Calculated properties

Crystal  Symmetry  Theory  Remark  Highest zone-center phonon frequency [cm-1]
ZrTiSi2  Pmn2_1, no. 31  PET-OMat-S (machine-learned potential)  without LO-TO splitting  410
WSiC2  R3m, no. 160  PET-OMat-S (machine-learned potential)  without LO-TO splitting  782
MoSeTe  P63mc  PBE+D3(BJ)  without LO-TO splitting  321
RuCo3Ni2  Pmmm, no. 47  PBEsol  without LO-TO splitting  266
GeBiSbTe4  R3m  LDA  without LO-TO splitting  174
In2SeS  C2/m, no. 12  PBE+D3(BJ)  without LO-TO splitting  265
Sc3Ga2N5  C2/m  PBEsol  without LO-TO splitting  661
Au2Cu3  C2/m  PET-OMat-S (machine-learned potential)  without LO-TO splitting  201
TiNiSi  F-43m  SevenNet-l3i5 (machine-learned potential)  without LO-TO splitting  312
Ru2CoCuAl2  Cmmm  MACE-MPA-0 (machine-learned potential)  without LO-TO splitting  329
AgCuAl2  R3m, no. 160  EAM (force field)  without LO-TO splitting  287
PbCdTe2  R3m  MACE-MPA-0+D3(BJ) (machine-learned potential)  doubtful: it relaxed to a cell whose proportions differ from the given one's by over 8%; without LO-TO splitting  160
SnSiO4  C222_1, no. 20  MACE-MPA-0 (machine-learned potential)  without LO-TO splitting  990
AuIn2Sn2  Fmm2, no. 42  PBEsol  without LO-TO splitting  118
RePtS2Te2  Imm2, no. 44  PET-MAD-S 1.6 (machine-learned potential)  without LO-TO splitting  413
InGaSb2  P3m1  PET-MAD-S 1.6 (machine-learned potential)  without LO-TO splitting  204